Relaxed structures from a DFT study of Al on C's site next to a vacancy of C in C (Fd-3m)

They can include metastable forms and reference structures, such as a clean host or a free molecule. Learned potentials proposed many of the starting structures, and made any amorphous part.

A periodic cell (AlC214, charge -3), relaxed in HSE06:
215
Lattice="0 0 10.6793 0 -10.6793 0 10.6793 0 0" pbc="T T T"
C 2.198 -4.868 0.334
C 0.429 -10.25 0.442
C 2.186 -8.478 0.429
C 9.337 -8.456 0.446
C 0.446 -6.678 0.441
C 5.808 -4.856 0.429
C 9.347 -4.896 0.442
C 0.448 -3.118 0.439
C 4.008 -3.116 0.441
C 7.58 -3.099 0.442
C 2.226 -1.338 0.442
C 5.786 -1.328 0.446
C 9.344 -1.335 0.443
C 3.999 -10.227 0.451
C 7.561 -10.23 0.452
C 5.757 -8.427 0.482
C 7.557 -6.668 0.451
Al 3.56 -6.23 0.89
C 10.219 -9.361 1.337
C 3.111 -9.343 1.338
C 6.671 -9.341 1.34
C 1.312 -7.603 1.35
C 8.452 -7.564 1.337
C 6.673 -5.781 1.338
C 10.242 -5.791 1.328
C 1.363 -4.032 1.298
C 4.933 -3.982 1.35
C 8.462 -4.003 1.333
C 3.121 -2.233 1.328
C 6.691 -2.209 1.337
C 10.238 -2.229 1.327
C 1.334 -0.452 1.333
C 4.894 -0.442 1.337
C 8.455 -0.445 1.336
C 4.921 -7.591 1.445
C 2.225 -10.239 2.225
C 5.785 -10.237 2.234
C 9.34 -10.243 2.225
C 0.422 -8.48 2.221
C 7.567 -8.455 2.234
C 9.347 -6.677 2.224
C 0.472 -4.914 2.205
C 7.569 -4.894 2.225
C 2.244 -3.142 2.205
C 5.81 -3.092 2.221
C 9.355 -3.12 2.221
C 0.451 -1.346 2.221
C 4.008 -1.338 2.224
C 7.574 -1.33 2.225
C 4.02 -8.478 2.263
C 2.198 -6.785 2.251
C 5.808 -6.69 2.263
C 4.115 -4.868 2.251
C 1.331 -9.357 3.118
C 4.891 -9.367 3.14
C 8.455 -9.348 3.118
C 3.1 -7.603 3.138
C 6.697 -7.561 3.14
C 10.232 -7.574 3.115
C 1.363 -5.822 3.087
C 4.933 -5.769 3.138
C 8.462 -5.786 3.116
C 3.152 -4.032 3.087
C 6.687 -4.001 3.118
C 10.253 -4.017 3.102
C 1.347 -2.243 3.102
C 4.904 -2.222 3.115
C 8.463 -2.228 3.113
C 3.117 -0.452 3.116
C 10.237 -0.454 3.113
C 6.678 -0.446 3.118
C 4.008 -10.25 4.021
C 0.445 -10.244 4.004
C 7.565 -10.235 4.009
C 2.229 -8.48 4.027
C 5.788 -8.458 4.017
C 9.344 -8.458 4.008
C 0.448 -6.68 4.001
C 4.008 -6.678 4.003
C 7.58 -6.677 4.021
C 2.244 -4.914 3.977
C 5.81 -4.898 4.027
C 9.355 -4.899 3.999
C 0.456 -3.126 3.993
C 4.01 -3.118 4.001
C 7.574 -3.115 4.004
C 2.229 -1.346 3.999
C 5.788 -1.334 4.008
C 9.349 -1.34 4.003
C 3.112 -9.361 4.91
C 6.674 -9.344 4.904
C 10.234 -9.349 4.895
C 1.335 -7.574 4.897
C 4.895 -7.565 4.899
C 8.459 -7.565 4.903
C 3.121 -5.791 4.887
C 6.691 -5.782 4.91
C 10.238 -5.792 4.89
C 1.347 -4.017 4.876
C 4.904 -4.005 4.897
C 8.463 -4.006 4.892
C 3.122 -2.229 4.89
C 6.679 -2.225 4.895
C 10.241 -2.231 4.888
C 1.336 -0.454 4.892
C 4.896 -0.45 4.903
C 8.456 -0.447 4.895
C 2.224 -10.243 5.789
C 5.783 -10.232 5.793
C 9.343 -10.235 5.786
C 0.441 -8.458 5.785
C 4.003 -8.456 5.792
C 7.562 -8.453 5.793
C 2.226 -6.677 5.781
C 5.786 -6.673 5.792
C 9.344 -6.676 5.785
C 0.451 -4.899 5.774
C 4.008 -4.896 5.781
C 7.574 -4.894 5.789
C 2.229 -3.12 5.774
C 5.788 -3.111 5.785
C 9.349 -3.116 5.78
C 0.446 -1.34 5.78
C 4.006 -1.335 5.785
C 7.566 -1.333 5.786
C 1.331 -9.348 6.674
C 4.891 -9.339 6.685
C 8.45 -9.343 6.679
C 3.112 -7.564 6.677
C 6.669 -7.56 6.685
C 10.225 -7.565 6.67
C 1.334 -5.786 6.667
C 4.894 -5.782 6.677
C 8.455 -5.783 6.674
C 3.117 -4.003 6.667
C 6.678 -4.001 6.674
C 10.237 -4.006 6.665
C 1.336 -2.228 6.665
C 4.896 -2.216 6.67
C 8.456 -2.224 6.673
C 3.113 -0.445 6.674
C 6.673 -0.44 6.679
C 10.233 -0.447 6.673
C 0.429 -6.677 7.549
C 4.008 -3.099 7.549
C 0.44 -10.235 7.564
C 3.997 -10.23 7.568
C 7.558 -10.228 7.571
C 2.216 -8.455 7.562
C 9.336 -8.453 7.567
C 5.772 -8.442 7.582
C 3.999 -6.668 7.572
C 7.561 -6.667 7.568
C 2.225 -4.894 7.559
C 5.785 -4.886 7.562
C 9.34 -4.894 7.555
C 0.445 -3.115 7.555
C 7.565 -3.11 7.564
C 2.224 -1.33 7.555
C 5.783 -1.326 7.567
C 9.343 -1.333 7.563
C 1.309 -7.561 8.431
C 10.219 -5.782 8.438
C 1.331 -4.001 8.442
C 4.891 -3.979 8.431
C 3.112 -2.209 8.438
C 10.234 -2.225 8.449
C 3.109 -9.341 8.458
C 6.664 -9.333 8.465
C 10.225 -9.344 8.454
C 8.444 -7.56 8.46
C 4.876 -7.545 8.481
C 3.111 -5.781 8.455
C 6.671 -5.779 8.458
C 8.455 -4.001 8.45
C 6.674 -2.215 8.454
C 1.331 -0.446 8.45
C 4.891 -0.434 8.46
C 8.45 -0.44 8.456
C 2.216 -10.237 9.344
C 9.336 -10.232 9.346
C 0.433 -8.458 9.34
C 2.186 -6.69 9.321
C 9.337 -6.673 9.343
C 0.422 -4.898 9.319
C 4.02 -4.856 9.321
C 7.567 -4.886 9.344
C 2.229 -3.092 9.319
C 5.788 -3.102 9.34
C 9.344 -3.111 9.34
C 0.441 -1.334 9.34
C 4.003 -1.328 9.343
C 7.562 -1.326 9.346
C 5.772 -10.216 9.357
C 3.968 -8.427 9.372
C 7.546 -8.442 9.357
C 5.757 -6.638 9.372
C 1.309 -9.367 10.238
C 8.444 -9.339 10.238
C 3.004 -7.591 10.208
C 10.229 -7.565 10.234
C 1.312 -5.769 10.196
C 8.452 -5.782 10.235
C 4.921 -5.674 10.208
C 3.1 -3.982 10.196
C 6.697 -3.979 10.238
C 10.232 -4.005 10.225
C 1.335 -2.222 10.225
C 4.895 -2.22 10.234
C 8.459 -2.216 10.233
C 3.112 -0.442 10.235
C 6.669 -0.434 10.238
C 10.225 -0.45 10.233
C 4.876 -9.317 10.253
C 6.648 -7.545 10.253

A periodic cell (AlC214, charge -2, net moment 1 μB), relaxed in HSE06:
215
Lattice="0 0 10.6793 0 -10.6793 0 10.6793 0 0" pbc="T T T"
C 4.022 -6.711 0.338
C 0.443 -10.241 0.445
C 4.005 -10.233 0.442
C 7.564 -10.235 0.443
C 2.223 -8.458 0.437
C 5.781 -8.452 0.439
C 9.331 -8.469 0.442
C 0.426 -6.71 0.43
C 7.561 -6.674 0.442
C 5.781 -4.892 0.442
C 4.037 -3.093 0.441
C 7.571 -3.114 0.447
C 5.798 -1.322 0.444
C 9.353 -4.9 0.45
C 0.472 -3.137 0.478
C 2.23 -1.34 0.451
C 9.348 -1.339 0.451
Al 2.67 -5.34 0.89
C 10.221 -9.357 1.335
C 3.109 -9.34 1.329
C 6.671 -9.341 1.328
C 1.303 -7.587 1.338
C 8.448 -7.565 1.333
C 4.868 -7.542 1.301
C 6.666 -5.779 1.329
C 10.238 -5.787 1.337
C 4.914 -3.97 1.35
C 8.458 -4.006 1.337
C 3.117 -2.221 1.343
C 6.688 -2.211 1.338
C 10.238 -2.227 1.341
C 1.335 -0.447 1.338
C 4.896 -0.438 1.334
C 8.455 -0.444 1.336
C 1.318 -3.968 1.441
C 2.223 -10.232 2.224
C 5.78 -10.225 2.221
C 9.337 -10.237 2.226
C 0.424 -8.475 2.223
C 3.989 -8.434 2.207
C 7.555 -8.449 2.221
C 5.758 -6.657 2.207
C 9.341 -6.674 2.224
C 7.561 -4.892 2.224
C 5.805 -3.092 2.223
C 9.342 -3.114 2.233
C 0.444 -1.331 2.234
C 4.006 -1.328 2.227
C 7.569 -1.327 2.226
C 2.116 -6.717 2.267
C 0.426 -4.88 2.26
C 4.022 -4.788 2.261
C 2.211 -3.085 2.267
C 1.327 -9.347 3.115
C 4.884 -9.329 3.104
C 8.447 -9.341 3.113
C 6.657 -7.553 3.103
C 10.224 -7.567 3.117
C 3.088 -7.543 3.093
C 1.303 -5.788 3.137
C 4.868 -5.751 3.092
C 8.448 -5.783 3.115
C 3.129 -3.963 3.144
C 6.677 -3.997 3.115
C 10.214 -4.006 3.138
C 1.337 -2.2 3.142
C 4.899 -2.212 3.12
C 8.454 -2.221 3.118
C 3.113 -0.438 3.117
C 6.673 -0.437 3.114
C 10.23 -0.443 3.118
C 0.441 -10.234 4.008
C 4.002 -10.225 4
C 7.561 -10.23 4.003
C 2.219 -8.453 4.003
C 9.336 -8.454 4.004
C 5.775 -8.445 3.995
C 0.424 -6.673 4.025
C 3.989 -6.657 3.984
C 7.555 -6.671 3.999
C 2.223 -4.887 4.008
C 5.781 -4.889 4.002
C 9.331 -4.892 4.019
C 0.441 -3.109 4.017
C 4.003 -3.088 4.029
C 7.565 -3.111 4.008
C 2.222 -1.319 4.021
C 5.785 -1.326 4.005
C 9.344 -1.334 4.009
C 3.11 -9.341 4.891
C 6.669 -9.339 4.889
C 10.23 -9.344 4.894
C 1.327 -7.565 4.897
C 4.884 -7.554 4.879
C 8.447 -7.563 4.891
C 3.109 -5.779 4.89
C 6.671 -5.778 4.891
C 10.221 -5.785 4.907
C 1.334 -4.002 4.901
C 4.895 -3.996 4.898
C 8.45 -4.003 4.903
C 3.117 -2.208 4.911
C 6.675 -2.22 4.895
C 10.234 -2.224 4.904
C 1.334 -0.44 4.903
C 4.894 -0.437 4.893
C 8.453 -0.443 4.895
C 2.223 -10.234 5.785
C 5.784 -10.23 5.78
C 9.343 -10.236 5.786
C 0.441 -8.458 5.785
C 7.561 -8.453 5.78
C 4.002 -8.45 5.775
C 2.223 -6.674 5.782
C 5.78 -6.671 5.775
C 9.337 -6.676 5.787
C 0.443 -4.895 5.791
C 4.005 -4.892 5.783
C 7.564 -4.893 5.785
C 2.226 -3.112 5.792
C 5.789 -3.111 5.786
C 9.346 -3.116 5.793
C 0.446 -1.337 5.793
C 4.006 -1.326 5.79
C 7.566 -1.334 5.786
C 1.334 -9.353 6.669
C 4.894 -9.343 6.666
C 8.453 -9.345 6.672
C 3.113 -7.567 6.667
C 6.673 -7.564 6.666
C 10.23 -7.568 6.673
C 1.335 -5.788 6.676
C 4.896 -5.784 6.668
C 8.455 -5.786 6.674
C 3.117 -4.005 6.677
C 6.682 -4.004 6.671
C 10.239 -4.008 6.684
C 1.338 -2.229 6.684
C 4.899 -2.221 6.674
C 8.458 -2.226 6.679
C 3.117 -0.445 6.674
C 6.676 -0.444 6.673
C 10.235 -0.449 6.679
C 2.222 -8.471 7.548
C 0.446 -10.243 7.566
C 4.006 -10.24 7.555
C 7.566 -10.236 7.563
C 5.785 -8.455 7.555
C 9.344 -8.459 7.563
C 0.444 -6.684 7.56
C 4.006 -6.677 7.558
C 7.569 -6.676 7.556
C 2.23 -4.901 7.569
C 5.798 -4.894 7.551
C 9.348 -4.901 7.568
C 0.455 -3.125 7.58
C 4.012 -3.115 7.562
C 7.572 -3.116 7.568
C 2.23 -1.338 7.568
C 5.789 -1.335 7.564
C 9.35 -1.341 7.57
C 3.117 -9.361 8.437
C 6.675 -9.345 8.45
C 1.337 -7.592 8.429
C 4.899 -7.57 8.442
C 6.688 -5.787 8.44
C 4.916 -4.007 8.434
C 10.234 -9.354 8.453
C 8.454 -7.568 8.45
C 3.117 -5.793 8.45
C 10.238 -5.791 8.456
C 1.351 -4.022 8.475
C 8.464 -4.009 8.46
C 3.121 -2.226 8.456
C 6.683 -2.225 8.455
C 10.244 -2.235 8.464
C 1.338 -0.455 8.459
C 4.899 -0.445 8.45
C 8.458 -0.45 8.455
C 2.226 -10.242 9.342
C 5.789 -10.236 9.341
C 9.346 -10.243 9.345
C 0.441 -8.467 9.339
C 4.003 -8.479 9.317
C 7.565 -8.458 9.341
C 2.211 -6.717 9.315
C 5.805 -6.673 9.321
C 9.342 -6.683 9.344
C 4.037 -4.891 9.322
C 7.571 -4.897 9.344
C 5.794 -3.112 9.342
C 4.012 -1.332 9.344
C 7.572 -1.338 9.346
C 0.472 -4.928 9.367
C 2.252 -3.136 9.365
C 9.362 -3.126 9.356
C 0.455 -1.35 9.355
C 1.334 -9.351 10.232
C 8.45 -9.353 10.233
C 4.895 -9.348 10.225
C 3.128 -7.594 10.192
C 6.677 -7.565 10.226
C 10.214 -7.588 10.235
C 1.318 -5.891 10.197
C 4.914 -5.8 10.199
C 8.458 -5.787 10.235
C 3.223 -3.962 10.191
C 6.678 -4.005 10.235
C 4.916 -2.205 10.236
C 8.464 -2.231 10.238
C 10.239 -0.455 10.238
C 3.117 -0.447 10.235
C 6.682 -0.442 10.233
C 10.261 -4.023 10.252
C 1.351 -2.246 10.252

A periodic cell (AlC214, charge -1, net moment 2 μB), relaxed in HSE06:
215
Lattice="0 0 10.6793 0 -10.6793 0 10.6793 0 0" pbc="T T T"
C 4.044 -6.714 0.339
C 0.443 -10.241 0.446
C 4.004 -10.233 0.442
C 7.565 -10.235 0.443
C 2.22 -8.458 0.44
C 5.784 -8.454 0.438
C 9.331 -8.468 0.443
C 0.421 -6.709 0.439
C 7.563 -6.674 0.442
C 5.788 -4.89 0.44
C 9.349 -4.9 0.45
C 4.039 -3.091 0.439
C 7.571 -3.113 0.446
C 2.23 -1.339 0.45
C 5.798 -1.322 0.443
C 9.347 -1.338 0.45
C 0.465 -3.135 0.471
Al 2.67 -5.339 0.89
C 10.221 -9.358 1.336
C 3.11 -9.34 1.33
C 6.671 -9.341 1.33
C 1.3 -7.588 1.341
C 8.448 -7.566 1.334
C 4.875 -7.544 1.309
C 6.67 -5.78 1.33
C 10.231 -5.789 1.339
C 4.919 -3.97 1.341
C 8.456 -4.005 1.337
C 3.12 -2.221 1.339
C 6.688 -2.211 1.336
C 10.235 -2.226 1.342
C 1.335 -0.447 1.337
C 4.897 -0.438 1.334
C 8.454 -0.445 1.336
C 1.295 -3.965 1.44
C 2.222 -10.233 2.224
C 5.78 -10.226 2.222
C 9.337 -10.238 2.226
C 0.422 -8.476 2.225
C 7.556 -8.45 2.222
C 3.989 -8.435 2.209
C 5.766 -6.659 2.209
C 9.338 -6.676 2.226
C 7.563 -4.892 2.224
C 5.806 -3.092 2.225
C 9.341 -3.114 2.232
C 0.444 -1.332 2.232
C 4.006 -1.329 2.226
C 7.568 -1.327 2.226
C 2.119 -6.714 2.264
C 0.421 -4.889 2.259
C 4.044 -4.789 2.264
C 2.219 -3.091 2.259
C 1.327 -9.348 3.115
C 4.885 -9.33 3.105
C 8.447 -9.342 3.114
C 6.66 -7.555 3.105
C 10.223 -7.569 3.119
C 3.089 -7.544 3.094
C 1.3 -5.791 3.138
C 4.875 -5.759 3.095
C 8.448 -5.784 3.116
C 3.121 -3.97 3.138
C 6.678 -3.997 3.115
C 10.213 -4.004 3.137
C 1.334 -2.204 3.137
C 4.899 -2.214 3.119
C 8.453 -2.221 3.118
C 3.114 -0.438 3.116
C 6.673 -0.437 3.114
C 10.23 -0.444 3.118
C 0.441 -10.235 4.009
C 4.002 -10.226 4
C 7.561 -10.23 4.004
C 2.218 -8.454 4.004
C 9.336 -8.455 4.005
C 5.776 -8.446 3.996
C 0.422 -6.675 4.026
C 3.989 -6.659 3.986
C 7.556 -6.672 4
C 2.22 -4.89 4.008
C 5.784 -4.888 4.004
C 9.331 -4.893 4.018
C 0.441 -3.111 4.015
C 4.005 -3.092 4.026
C 7.566 -3.111 4.009
C 2.224 -1.322 4.018
C 5.786 -1.326 4.005
C 9.344 -1.334 4.009
C 3.11 -9.341 4.891
C 6.67 -9.339 4.889
C 10.23 -9.345 4.895
C 1.327 -7.565 4.898
C 4.885 -7.555 4.88
C 8.447 -7.564 4.893
C 3.11 -5.78 4.89
C 6.671 -5.78 4.891
C 10.221 -5.786 4.908
C 1.333 -4.003 4.901
C 4.896 -3.997 4.898
C 8.451 -4.003 4.902
C 3.116 -2.211 4.908
C 6.675 -2.221 4.895
C 10.233 -2.224 4.903
C 1.333 -0.441 4.902
C 4.894 -0.437 4.892
C 8.453 -0.443 4.896
C 2.223 -10.235 5.785
C 5.784 -10.23 5.781
C 9.343 -10.236 5.786
C 0.441 -8.458 5.785
C 4.002 -8.45 5.776
C 7.561 -8.454 5.781
C 2.222 -6.674 5.783
C 5.78 -6.672 5.776
C 9.337 -6.676 5.788
C 0.443 -4.896 5.791
C 4.004 -4.892 5.783
C 7.565 -4.893 5.785
C 2.226 -3.113 5.791
C 5.789 -3.111 5.785
C 9.346 -3.115 5.792
C 0.446 -1.337 5.792
C 4.006 -1.327 5.788
C 7.566 -1.334 5.786
C 1.333 -9.352 6.671
C 4.894 -9.342 6.667
C 8.453 -9.346 6.673
C 3.114 -7.566 6.668
C 6.673 -7.564 6.667
C 10.23 -7.568 6.673
C 1.335 -5.787 6.676
C 4.897 -5.784 6.668
C 8.454 -5.786 6.674
C 3.117 -4.005 6.676
C 6.682 -4.003 6.671
C 10.238 -4.008 6.683
C 1.338 -2.229 6.683
C 4.898 -2.221 6.673
C 8.458 -2.226 6.678
C 3.116 -0.445 6.674
C 6.676 -0.443 6.673
C 10.235 -0.449 6.678
C 0.446 -10.242 7.566
C 4.006 -10.238 7.557
C 7.566 -10.236 7.563
C 2.224 -8.468 7.551
C 5.786 -8.455 7.556
C 9.344 -8.459 7.563
C 0.444 -6.682 7.561
C 4.006 -6.676 7.558
C 7.568 -6.676 7.557
C 2.23 -4.9 7.569
C 5.798 -4.893 7.551
C 9.347 -4.9 7.567
C 0.454 -3.124 7.578
C 4.012 -3.114 7.561
C 7.572 -3.115 7.566
C 2.23 -1.338 7.567
C 5.789 -1.334 7.563
C 9.349 -1.34 7.569
C 3.116 -9.358 8.441
C 6.675 -9.345 8.45
C 1.334 -7.587 8.433
C 4.899 -7.569 8.443
C 6.688 -5.786 8.441
C 4.917 -4.004 8.433
C 10.233 -9.353 8.453
C 8.453 -7.568 8.45
C 3.12 -5.789 8.45
C 10.235 -5.792 8.455
C 1.35 -4.02 8.473
C 8.463 -4.008 8.458
C 3.122 -2.226 8.455
C 6.683 -2.224 8.453
C 10.243 -2.233 8.463
C 1.338 -0.454 8.458
C 4.898 -0.444 8.45
C 8.458 -0.449 8.455
C 2.226 -10.241 9.342
C 5.789 -10.235 9.34
C 9.346 -10.242 9.345
C 0.441 -8.465 9.34
C 4.005 -8.476 9.322
C 7.566 -8.458 9.34
C 2.219 -6.709 9.32
C 5.806 -6.675 9.322
C 9.341 -6.682 9.343
C 4.039 -4.889 9.32
C 7.571 -4.896 9.342
C 5.796 -3.111 9.34
C 4.012 -1.332 9.343
C 7.572 -1.337 9.345
C 0.465 -4.921 9.364
C 2.251 -3.135 9.364
C 9.359 -3.124 9.353
C 0.454 -1.349 9.353
C 1.333 -9.351 10.232
C 8.451 -9.352 10.233
C 4.896 -9.348 10.227
C 3.121 -7.588 10.2
C 6.678 -7.565 10.227
C 10.213 -7.587 10.234
C 1.295 -5.89 10.195
C 4.918 -5.791 10.2
C 8.456 -5.787 10.234
C 3.221 -3.965 10.195
C 6.681 -4.003 10.232
C 10.253 -4.02 10.25
C 1.35 -2.244 10.25
C 4.917 -2.204 10.234
C 8.463 -2.229 10.237
C 10.238 -0.454 10.237
C 3.117 -0.447 10.234
C 6.682 -0.441 10.233

A periodic cell (AlC214, net moment 1 μB), relaxed in HSE06:
215
Lattice="0 0 10.6793 0 -10.6793 0 10.6793 0 0" pbc="T T T"
C 4.004 -10.232 0.444
C 2.241 -8.436 0.448
C 0.447 -6.667 0.448
C 4.008 -6.669 0.447
C 2.223 -4.888 0.443
C 5.778 -4.897 0.447
C 9.342 -4.894 0.445
C 0.433 -3.104 0.433
C 3.998 -3.111 0.442
C 7.546 -3.134 0.449
C 2.21 -1.322 0.432
C 5.782 -1.335 0.445
C 7.548 -10.224 0.474
C 0.486 -10.138 0.499
C 5.783 -8.453 0.451
C 9.334 -8.42 0.486
C 7.563 -6.669 0.453
C 9.244 -1.398 0.508
C 3.117 -9.339 1.336
C 1.338 -7.555 1.339
C 4.894 -7.561 1.338
C 3.114 -5.779 1.335
C 6.67 -5.782 1.339
C 10.234 -5.778 1.338
C 1.329 -3.994 1.328
C 4.889 -4.003 1.334
C 8.449 -4.008 1.336
C 3.103 -2.217 1.327
C 6.667 -2.227 1.337
C 10.219 -2.212 1.322
C 1.317 -0.426 1.32
C 4.891 -0.444 1.336
C 6.658 -9.342 1.355
C 10.234 -9.312 1.36
C 8.453 -7.538 1.362
C 8.43 -0.442 1.355
C 2.226 -10.227 2.227
C 5.774 -10.233 2.236
C 9.342 -10.228 2.233
C 4.006 -8.451 2.228
C 0.449 -8.433 2.246
C 7.561 -8.448 2.236
C 2.227 -6.667 2.226
C 5.783 -6.673 2.229
C 9.343 -6.659 2.24
C 0.443 -4.888 2.222
C 4.002 -4.891 2.224
C 7.56 -4.896 2.229
C 2.219 -3.108 2.218
C 5.777 -3.116 2.226
C 9.336 -3.119 2.229
C 0.433 -1.323 2.214
C 3.998 -1.332 2.221
C 7.546 -1.339 2.244
C 1.337 -9.338 3.119
C 4.891 -9.343 3.122
C 8.452 -9.341 3.122
C 3.116 -7.561 3.116
C 6.673 -7.563 3.123
C 10.235 -7.552 3.127
C 1.335 -5.778 3.114
C 4.893 -5.783 3.116
C 8.453 -5.78 3.123
C 3.111 -4.001 3.111
C 6.671 -4.005 3.115
C 10.232 -4.003 3.113
C 1.329 -2.218 3.104
C 4.889 -2.224 3.112
C 8.449 -2.227 3.118
C 3.113 -0.442 3.112
C 6.664 -0.444 3.125
C 10.231 -0.441 3.113
C 0.446 -10.232 4.004
C 4.005 -10.233 4.005
C 7.562 -10.235 4.01
C 2.229 -8.451 4.007
C 5.785 -8.455 4.011
C 9.345 -8.452 4.011
C 0.447 -6.668 4.008
C 4.006 -6.674 4.006
C 7.564 -6.675 4.011
C 2.225 -4.892 4.002
C 5.783 -4.896 4.006
C 9.342 -4.895 4.005
C 0.443 -3.112 3.998
C 4.002 -3.115 4.001
C 7.56 -3.119 4.006
C 2.223 -1.333 3.998
C 5.778 -1.337 4.007
C 9.342 -1.335 4.004
C 3.121 -9.343 4.893
C 6.677 -9.347 4.901
C 10.236 -9.345 4.895
C 1.339 -7.56 4.893
C 4.898 -7.565 4.898
C 8.456 -7.567 4.901
C 3.116 -5.783 4.893
C 6.674 -5.788 4.898
C 10.236 -5.784 4.894
C 1.335 -4.004 4.888
C 4.893 -4.006 4.893
C 8.453 -4.013 4.89
C 3.114 -2.225 4.889
C 6.67 -2.229 4.892
C 10.234 -2.229 4.888
C 1.337 -0.445 4.889
C 4.894 -0.446 4.894
C 8.454 -0.448 4.894
C 2.235 -10.235 5.775
C 5.787 -10.239 5.787
C 9.348 -10.239 5.785
C 0.45 -8.453 5.78
C 4.011 -8.456 5.787
C 7.571 -8.461 5.795
C 2.229 -6.674 5.784
C 5.788 -6.679 5.789
C 9.346 -6.675 5.785
C 0.447 -4.898 5.778
C 4.006 -4.897 5.784
C 7.564 -4.901 5.785
C 2.227 -3.117 5.777
C 5.783 -3.119 5.783
C 9.343 -3.13 5.769
C 0.447 -1.338 5.777
C 4.008 -1.337 5.779
C 7.563 -1.343 5.779
C 8.453 -2.252 6.648
C 8.466 -9.358 6.685
C 1.354 -9.34 6.654
C 4.903 -9.347 6.679
C 3.123 -7.564 6.674
C 6.682 -7.572 6.682
C 10.242 -7.558 6.668
C 1.339 -5.783 6.67
C 4.898 -5.788 6.675
C 8.456 -5.791 6.677
C 3.116 -4.006 6.671
C 6.673 -4.013 6.673
C 10.235 -4.017 6.662
C 1.338 -2.23 6.665
C 4.894 -2.228 6.671
C 6.676 -0.451 6.673
C 10.235 -0.455 6.664
C 3.125 -0.446 6.665
C 0.465 -10.238 7.544
C 0.449 -3.136 7.543
C 9.334 -1.376 7.53
C 2.241 -1.339 7.546
C 7.585 -10.259 7.578
C 4.011 -10.236 7.564
C 2.233 -8.452 7.562
C 5.799 -8.463 7.573
C 9.358 -8.465 7.575
C 0.45 -6.67 7.563
C 4.011 -6.677 7.565
C 7.571 -6.685 7.571
C 2.229 -4.897 7.561
C 5.785 -4.901 7.565
C 9.345 -4.901 7.562
C 4.006 -3.118 7.561
C 7.561 -3.126 7.558
C 5.783 -1.341 7.563
C 10.343 -9.269 8.379
C 1.354 -7.544 8.45
C 1.337 -4.009 8.448
C 3.117 -2.226 8.449
C 10.234 -2.25 8.422
C 8.432 -0.545 8.399
C 1.35 -0.447 8.43
C 6.696 -9.359 8.469
C 3.12 -9.343 8.453
C 4.903 -7.569 8.457
C 8.466 -7.575 8.468
C 3.121 -5.783 8.453
C 6.677 -5.792 8.457
C 10.236 -5.785 8.455
C 4.891 -4.012 8.453
C 8.452 -4.012 8.451
C 6.658 -2.245 8.452
C 4.898 -0.447 8.455
C 0.486 -1.389 9.248
C 2.227 -10.231 9.341
C 5.792 -10.238 9.348
C 4.011 -8.454 9.345
C 0.465 -8.434 9.348
C 2.235 -6.665 9.345
C 5.787 -6.677 9.349
C 9.348 -6.675 9.349
C 0.446 -4.894 9.342
C 4.005 -4.895 9.343
C 7.562 -4.9 9.345
C 2.226 -3.117 9.337
C 5.774 -3.126 9.343
C 9.342 -3.124 9.338
C 7.548 -1.364 9.334
C 4.004 -1.334 9.342
C 7.585 -8.468 9.368
Al 9.736 -10.659 9.769
C 1.35 -9.32 10.236
C 4.898 -9.345 10.236
C 3.125 -7.555 10.235
C 6.676 -7.563 10.241
C 10.235 -7.554 10.244
C 1.337 -5.779 10.234
C 4.894 -5.784 10.235
C 8.454 -5.785 10.237
C 3.113 -4.002 10.231
C 6.664 -4.015 10.234
C 10.231 -4.004 10.23
C 1.317 -2.21 10.216
C 4.891 -2.226 10.233
C 8.43 -2.245 10.231
C 3.112 -0.441 10.231
C 6.677 -0.447 10.236
C 8.432 -9.289 10.334
